ordered ZnS0.75Se0.25 (P-4m2), at 8 GPa by PBEsol (remark: without LO-TO splitting) -> top optical phonon 361 cm-1
Ge4SSe2Te (P2/m) by r2SCAN (remark: without LO-TO splitting) -> top optical phonon 194 cm-1
LaTiNi2Zn (I-4m2) by HSE06 (remark: without LO-TO splitting) -> top optical phonon 224 cm-1
BeHg3S2Se2 (Fmm2), +1% biaxial strain in the (001) plane by r2SCAN (remark: without LO-TO splitting) -> top optical phonon 519 cm-1
Ga2Al2PSb3 (Pmm2) by PBEsol (remark: without LO-TO splitting) -> top optical phonon 404 cm-1
ordered Hg0.2Zn0.8Te (R3m), -1.5% uniaxial strain along [1-100] by HSE06 (remark: without LO-TO splitting) -> top optical phonon 196 cm-1
CuNCO (Cmcm) by rev-vdW-DF2 (remark: without LO-TO splitting) -> top optical phonon 2132 cm-1
Be3N2 (P63/mmc), +1.2% biaxial strain in the (0001) plane by PET-OMAD-S (machine-learned potential) (remark: without LO-TO splitting) -> top optical phonon 1099 cm-1
β-PtO2 (Pnnm), -1.5% uniaxial strain along [001] by WC (remark: without LO-TO splitting) -> top optical phonon 707 cm-1; vs lab value: unstrained PtO2 (α, P-3m1): highest zone-centre phonon = 560 cm⁻¹ (Eg, highest of Raman-active modes only, Raman scattering)
FeCo4 (I4/m) by SevenNet-0 (machine-learned potential) (remark: without LO-TO splitting) -> top optical phonon 182 cm-1
Na2Pb2S3 (C2/m), +0.75% uniaxial strain along [001] by PBEsol (remark: without LO-TO splitting) -> top optical phonon 248 cm-1
SnGe2STe2 (P3m1) by r2SCAN (remark: without LO-TO splitting) -> top optical phonon 220 cm-1
ZrCuAg2 (I4/mmm) by PBEsol (remark: without LO-TO splitting) -> top optical phonon 208 cm-1
ordered ZrIn0.5Al0.5 (P4/mmm) by HSE06 (remark: without LO-TO splitting) -> top optical phonon 303 cm-1
In3NPSb (P3m1) by PBEsol (remark: without LO-TO splitting) -> top optical phonon 483 cm-1
HgZn3SeTe3 (Pmm2), +1.12% shear strain between [100] and [010] by SevenNet-l3i5 (machine-learned potential) (remark: without LO-TO splitting) -> top optical phonon 183 cm-1
Si4GeSn3 (P-43m) by HSE06 (remark: without LO-TO splitting) -> top optical phonon 371 cm-1
HfTiS6 (Pm) by rVV10 (remark: without LO-TO splitting) -> top optical phonon 534 cm-1
MgGeN2 (R-3m) by PBEsol (remark: without LO-TO splitting) -> top optical phonon 947 cm-1
BeGaB (F-43m) by AM05 (remark: without LO-TO splitting) -> top optical phonon 470 cm-1
MgCd7Te8 (P3m1) by r2SCAN (remark: without LO-TO splitting) -> top optical phonon 242 cm-1
SrMgBiH (P4/nmm) by PBEsol (remark: without LO-TO splitting) -> top optical phonon 772 cm-1
BaCu2Sn (R-3m) by SevenNet-0 (machine-learned potential) (remark: without LO-TO splitting) -> top optical phonon 164 cm-1
MoNb2N3 (Cm) by PBEsol (remark: without LO-TO splitting) -> top optical phonon 579 cm-1
Sr3Zn3BiAs2H3 (R3), at 7.5 GPa by PET-OMat-S (machine-learned potential) (remark: without LO-TO splitting) -> top optical phonon 1261 cm-1
Heusler HfPd2In by r2SCAN (remark: without LO-TO splitting) -> top optical phonon 153 cm-1
Hf2Mo (Cmcm) by r2SCAN (remark: without LO-TO splitting) -> top optical phonon 192 cm-1
MgLa2GeO6 (R-3), at 10 GPa by r2SCAN (remark: without LO-TO splitting) -> top optical phonon 786 cm-1
ordered Zr0.5Ti0.5Te2 (P2/m), -3% uniaxial strain along [001], other dimensions held by HSE06+D3(BJ) (remark: without LO-TO splitting) -> top optical phonon 290 cm-1
Pd7Cd (Fm-3m), +2.4% uniaxial strain along [110], other dimensions held by MACE-MPA-0 (machine-learned potential) (remark: without LO-TO splitting) -> top optical phonon 195 cm-1
MoV (Pm-3m) by LDA (remark: without LO-TO splitting) -> top optical phonon 304 cm-1
HgZn2Se3 (C2) by Stillinger-Weber (force field) (remark: without LO-TO splitting) -> top optical phonon 276 cm-1